Simulation summary

We ran MACE-MPA-0 (machine-learned potential) on GeNi8Si3 (space group Imm2, no. 44) (at a pressure of 8 GPa) and found that its volume per atom is 11 Å³/atom.